Simulation summary

At the RPBE//rev-vdW-DF2 level, the (210) surface of TiSi [Pnma] (outer planes as cut: Ti2/Ti2/Si2/Si2 at depths of 0.0/0.5/0.6/2.3 Å, axes: 6.5 × 3.6 × 5.0 Å) (remark: not checked against measurements) shows a surface energy γ (at mid-range chemical potentials) of 2.72 J/m^2.
According to r2SCAN+rVV10, a free-standing (001)-oriented anatase TiO$_{2}$ film (I41/amd, 6 cation layers thick) (relaxed in-plane lattice parameters, as-cut surface areas, clean surfaces) (remark: not checked against measurements) has a surface energy γ (mean of both faces) of 1.10 J/m^2 and a magnitude of the vacuum-level offset between the two faces of 0.00 eV.
According to r2SCAN+rVV10, a freestanding Hf$_{0.5}$Zr$_{0.5}$O$_{2}$ membrane with (010) faces and 6 cation layers, derived from the monoclinic P21/c polymorph (alternating planes of hafnium and zirconium, uptake of 1 H$_{2}$O per 27 Å² cell on each face) (remark: this method missed its lab check) has a surface energy γ (mean of both faces, relative to the crystal and free H2O at 0 K) of 0.79 J/m^2 and a mean H$_{2}$O uptake energy per molecule, relative to the adsorbate-free film (negative if downhill) of -1.488 eV.
At the LDA on r2SCAN+rVV10 geometries level, a free-standing (01-12) film of 8 cation layers cut from α (corundum, R-3c) Al2O3 (indexed on a 4.8 × 4.8 × 13.0 Å cell, with 1 × (O replaced by 2 F) on each face per 24 Å² cell) (remark: not checked against measurements) shows a surface energy γ (mean of both faces, relative to the crystal and free HF and H2O at 0 K) of 0.73 J/m^2, an energy relative to the bulk α (corundum, R-3c) phase and free HF and H2O at 0 K of 138.8 meV per cation, a ΔE per O → 2 F exchange vs. the bare slab (HF in, H$_{2}$O out, negative if favorable) of -1.975 eV and a magnitude of the vacuum-level offset between the two faces of 0.01 eV.
According to RPBE on rescaled PBEsol geometries, the (553) face of NiSi$_{2}$ (nickel disilicide) (CaF₂ structure, non-reconstructed, cut off-axis from (111), complete Si–Ni–Si sandwich atop each terrace, step-edge termination of minimum PBEsol energy midway between the Si-rich and Ni-rich limits, fewest neighbors on Ni (6), no excess of either element) (remark: not checked against measurements) has a surface energy γ of 0.95 J/m^2.
At the one-shot HSE06 on r2SCAN+rVV10 orbitals and geometries level, a free-standing (001) film of 6 cation layers cut from monoclinic (P21/c) ZrO2 (with 1 × (O added as a peroxide) on each face per 27 Å² cell) (remark: not checked against measurements) shows a surface energy γ (mean of both faces, relative to the crystal and free O2 at 0 K) of 1.63 J/m^2, an E$_{rel}$ w.r.t. monoclinic P21/c bulk and O$_{2}$(g) at 0 K of 455.7 meV per cation, an adsorption energy per O atom as peroxide, relative to the bare film and O$_{2}$ (negative if favorable) of 0.261 eV and an ionisation energy minus that of the adsorbate-free film (taken from the bulk valence band edge, mean of both sides) of -0.06 eV.
According to r2SCAN+rVV10, a free-standing (001) film of 8 cation layers cut from β (C2/m) Ga2O3 (indexed on a 12.2 × 3.0 × 5.8 Å cell, bare) (remark: not checked against measurements) has a surface energy γ (mean of both faces) of 1.87 J/m^2, an energy relative to the bulk β (C2/m) phase of 272.3 meV per cation and a magnitude of the vacuum-level offset between the two faces of 0.00 eV.
At the PBEsol on r2SCAN+rVV10 geometries level, free-standing rs-ZnO(100) (bulk space group Fm-3m, thickness of 12 cation layers) (clean surface) (remark: not checked against measurements) shows a surface energy γ (mean of both faces) of 0.73 J/m^2, a total energy with respect to the bulk wurtzite structure (space group P63mc) of 295.7 meV per cation, an energy of the crystal that it was cut from relative to the bulk wurtzite (P63mc) phase of 226.5 meV per cation and a magnitude of the vacuum-level offset between the two faces of 0.00 eV.
According to LDA on r2SCAN+rVV10 geometries, a freestanding HfO$_{2}$ membrane with (111) faces and 5 cation layers, derived from the monoclinic P21/c polymorph (O adatoms bound as peroxide, 1 per 49 Å² on each surface) (remark: not checked against measurements) has a surface energy γ (mean of both faces, relative to the crystal and free O2 at 0 K) of 1.61 J/m^2, an E$_{rel}$ w.r.t. monoclinic P21/c bulk and O$_{2}$(g) at 0 K of 487.6 meV per cation, an adsorption energy per O atom as peroxide, relative to the bare film and O$_{2}$ (negative if favorable) of -0.110 eV and a magnitude of the vacuum-level offset between the two faces of 0.00 eV.
According to r2SCAN+rVV10, an isolated GeO$_{2}$(001) slab of 5 cation planes built from the α-PbO$_{2}$-like Pbcn phase (pristine surface, indexed using lattice parameters 4.3, 5.3 and 4.8 Å) (remark: not checked against measurements) has a surface energy γ (mean of both faces) of 1.71 J/m^2, an energy relative to bulk rutile (P42/mnm) of 589.8 meV per cation, a bulk energy difference ΔE (parent crystal minus P42/mnm rutile) of 99.7 meV per cation and a magnitude of the vacuum-level offset between the two faces of 0.00 eV.
According to r2SCAN+rVV10//rev-vdW-DF2, the (101) face of orthorhombic IrSi (iridium monosilicide) [Pnma] (outer planes as cut: Si/Si/Si/Si at depths of 0.0/0.5/1.5/2.1 Å, axes: 5.6 × 3.3 × 6.3 Å) (remark: not checked against measurements; the surface reconstructs far from this termination) has a surface energy γ (at mid-range chemical potentials) of 3.41 J/m^2.
According to LDA on rescaled PBEsol geometries, the (2 2 $\bar{1}$) face of MoSi$_{2}$ (moly disilicide) (C11b structure, unreconstructed, vicinal to (110), lowest-energy edge termination in PBEsol at midway chemical potentials, whose least coordinated atom is Si with 5 neighbours, with 1 more Si atom per period than the crystal and its terraces would have) (remark: not checked against measurements) has a surface energy γ (chemical potentials midway between the pure elements' limits) of 2.52 J/m^2.
According to optB88-vdW//rev-vdW-DF2, the (110) face of cubic CoSi (cobalt monosilicide) [P2$_{1}$3] (outer planes as cut: CoSi/Si/Si/CoSi at depths of 0.0/0.6/1.0/1.6 Å) (remark: not checked against measurements) has a surface energy γ (at mid-range chemical potentials) of 2.30 J/m^2.
According to r2SCAN+rVV10, a free-standing wurtzite (P6_3mc) GaN(0001) slab with 2 cation layers ((2×2) surface cell of 35 Å², F⁻ added to the positive face and H⁺ to the negative face, 3 of each) (remark: not checked against measurements) has a surface energy γ (mean of both faces, relative to the crystal and free HF at 0 K) of 0.21 J/m^2 and an energy with respect to bulk wurtzite (P63mc) and gas-phase HF at 0 K of 113.4 meV per cation.
At the RPBE//rev-vdW-DF2 level, a (111)-oriented cubic IrAl surface [Pm$\bar{3}$m] (outer planes as cut: Ir/Al/Ir/Al at depths of 0.0/0.9/1.7/2.6 Å) (remark: not checked against measurements) shows a surface energy γ (at mid-range chemical potentials) of 2.50 J/m^2.
At the RPBE//rev-vdW-DF2 level, the (10$\bar{1}$0) face of hexagonal TaSi$_{2}$ (tantalum disilicide) [P6$_{4}$22] (outer planes as cut: Si2/Si/Ta2/Si at depths of 0.0/0.7/1.4/2.2 Å) (remark: not checked against measurements) shows a surface energy γ (at mid-range chemical potentials) of 1.84 J/m^2.